[r²SCAN on r²SCAN+rVV10 geometries] clean TiN(100), surface Ti atom (bonded to 5 N, and to Cl of the adsorbate; 0.1 Å below the adsorbate-free surface's top heavy atom; one of 2 alike) beside the adsorbed product of the step HfCl3* → HfCl2* + Cl* (earlier: HfCl4 dissociates at its bond to Cl), θ = 0.86 nm⁻² (remark: the product may have lower forms): ground-state QTAIM charge of Ti = 1.80 e, Bader charge on Ti in the core-hole state, including the charge of the hole = 1.43 e
[r²SCAN on r²SCAN+rVV10 geometries] pristine C54 TiSi2(001), surface Ti atom (bonded to 8 Si, and to 2 C of the adsorbate; level with the adsorbate-free surface's top heavy atom) beside intact adsorbed thiophene, θ = 0.64 nm⁻² (remark: the thin slab distorts; the surface is metastable, as it has a lower form): ground-state QTAIM charge of Ti = 1.25 e, Bader charge on Ti in the core-hole state, including the charge of the hole = 0.85 e
[r²SCAN on r²SCAN+rVV10 geometries] bare (0001)-oriented ruthenium surface, Ti atom (bonded to 4 Cl, and to Ru of the surface) of intact adsorbed TiCl4, θ = 0.99 nm⁻²: ground-state QTAIM charge of Ti = 1.61 e, Bader charge on Ti in the core-hole state, including the charge of the hole = 1.28 e, adsorbate Bader electron gain in the core-hole state (overstates charge transfer) = 1.20
[r²SCAN+rVV10] one Ti atom on free-standing graphene with a six-atom hole (one ring) whose 6 rim atoms each carry one F, where it lands: net Bader charge of Ti = 1.19 e, Hirshfeld-partitioned spin magnetization on Ti = 1.74 Bohr magnetons, M_tot = 2 Bohr magnetons, nearest-neighbour Ti–C distance = 1.98 Å, nearest-neighbour Ti–F distance = 2.15 Å
[r²SCAN+rVV10] individual Ti atom on a free-standing 1H-MoS2 membrane with a defect cut from its upper face by removing one Mo and three S atoms bonded to it, as adsorbed, incident from above: net Bader charge of Ti = 1.48 e, Hirshfeld-partitioned spin magnetization on Ti = 0.41 Bohr magnetons, M_tot = 2 Bohr magnetons, nearest-neighbour Ti–S distance = 2.29 Å, nearest-neighbour Ti–Mo distance = 2.90 Å
[r²SCAN+rVV10] one Ti atom on free-standing monolayer 1H-WSe2 with two neighbouring Se vacancies in the upper face, where it lands from above: net Bader charge of Ti = 1.12 e, Hirshfeld-partitioned spin magnetization on Ti = 0.00 Bohr magnetons, M_tot = 0 Bohr magnetons, nearest-neighbour Ti–W distance = 2.58 Å, nearest-neighbour Ti–Se distance = 2.82 Å
[r²SCAN on r²SCAN+rVV10 geometries] clean rutile TiO2(110), surface Ti atom (bonded to 5 O, and to N of the adsorbate; 0.9 Å below the adsorbate-free surface's top heavy atom) beside the adsorbed product of the step SiMe3(NMe2) → SiMe3* + NMe2*, θ = 0.87 nm⁻² (remark: the product may have lower forms): ground-state QTAIM charge of Ti = 2.23 e, Bader charge on Ti in the core-hole state, including the charge of the hole = 2.02 e
[DFT-r2SCAN] amorphous ZrO2 between TiN(001) electrodes, Ti atom (bonded to 5 N at 2.08 to 2.13 Å and 1 O at 2.13 Å; in the electrode's outer plane) in a stack (remark: one small model of the interface; the stack has a lower, rebuilt form): ground-state QTAIM charge of Ti = 1.93 e
[DFT-r2SCAN] antiferrodistortive TiSrO3, fluorine at the oxygen position, charge +1, on the O site with 2 Ti at 1.96 Å and 4 Sr at 2.67 to 2.85 Å: ⟨q_Bader⟩ over 2 Ti atoms at 2.1 Å from the defect centre = 2.27 e, ⟨q_Bader⟩ over 2 Sr atoms at 2.7 Å from the defect centre = 1.64 e, ⟨q_Bader⟩ over 8 O atoms at 2.7 Å from the defect centre = -1.31 e, ⟨q_Bader⟩ over 2 Sr atoms at 2.9 Å from the defect centre = 1.63 e, net Bader charge of one oxygen atom located 3.7 Å from the centre of the defect = -1.30 e, ⟨q_Bader⟩ over 2 O atoms at 3.9 Å from the defect centre = -1.26 e
[DFT-r2SCAN] MIM structure with a monoclinic HfO2(001) dielectric and TiN(111) electrodes, Ti atom (bonded to 3 N at 2.10 to 2.11 Å and 2 O at 2.25 to 2.26 Å; in the electrode's outer plane) in a stack (remark: one small model of the interface): ground-state QTAIM charge of Ti = 1.24 e
[DFT-r2SCAN] Al2Cu (space group I4/mcm), Ti_Al-F_i pair, θ phase structure, 96-site supercell, 3.93 Å apart, sharing 1 host neighbour, F beside 2 Al (remark: leaves out electrons at density maxima between the atoms): Ti Bader charge = 1.13 e, F Bader charge = -1.02 e
[r²SCAN on r²SCAN+rVV10 geometries] hydroxylated monoclinic HfO2(-111), with 2.3 terminal OH and 2.3 bridging OH per nm², Ti atom (in C9H21O3Ti; bonded to 3 O, and to 2 O of the surface) of the adsorbed product of the step O-H* + Ti(OiPr)4 → O-Ti(OiPr)3* + iPrOH, coverage 0.76 per nm² (remark: the product may have lower forms): ground-state QTAIM charge of Ti = 2.24 e, Bader charge on Ti in the core-hole state, including the charge of the hole = 2.03 e, adsorbate Bader electron gain in the core-hole state (overstates charge transfer) = 0.52